1. Sn2Pb3Se2Te3 in R3m: r2SCAN meta-GGA mass per unit volume 7.342 g/cm^3, mean nearest-neighbour distance 3.119 Å, cell parameter a 4.473 Å, unit cell dimension c 54.81 Å, mean first-shell distance at the Pb site 3.158 Å
2. MgZn2C3N6 in C2/m: r2SCAN meta-GGA mass per unit volume 3.565 g/cm^3, mean nearest-neighbour distance 1.463 Å, cell parameter a 5.621 Å, b lattice parameter 9.734 Å, unit cell dimension c 5.045 Å, conventional unit-cell parameter β 111.8 degrees
3. Ti2WAu in Ama2: r2SCAN meta-GGA mass per unit volume 12.23 g/cm^3, mean nearest-neighbour distance 2.583 Å, cell parameter a 5.029 Å, b lattice parameter 7.246 Å, unit cell dimension c 7.102 Å, average of the 14 shortest interatomic distances from the W site 2.936 Å
4. full-Heusler ScPd2Sn, uniaxial strain ε = +3% along [001]: r2SCAN meta-GGA mass per unit volume 8.917 g/cm^3, mean nearest-neighbour distance 2.835 Å, shortest bond length from Sn to its first coordination sphere 2.835 Å, longest Sn bond length in the first coordination shell 2.835 Å, average transverse strain -1.323 %
5. SrAl2O4 in Fd-3m: r2SCAN meta-GGA mass per unit volume 4.209 g/cm^3, mean nearest-neighbour distance 2.015 Å, cell parameter a 8.657 Å, average of the 6 shortest interatomic distances from the Al site 1.979 Å
6. Ti3In in Pm-3n: DFT (PBEsol) mass per unit volume 6.173 g/cm^3, mean nearest-neighbour distance 2.667 Å, cell parameter a 5.180 Å, average of the 12 shortest interatomic distances from the In site 2.896 Å
7. Ba2SrGa2 in P-3m1: r2SCAN meta-GGA mass per unit volume 4.345 g/cm^3, mean nearest-neighbour distance 3.370 Å, cell parameter a 5.537 Å, unit cell dimension c 7.222 Å, average of the 11 shortest interatomic distances from the Ga site 3.552 Å
8. PbGe in Pmm2: r2SCAN meta-GGA mass per unit volume 7.273 g/cm^3, mean nearest-neighbour distance 2.694 Å, cell parameter a 4.367 Å, b lattice parameter 4.498 Å, unit cell dimension c 13.01 Å, average of the 4 shortest interatomic distances from the Pb site 2.808 Å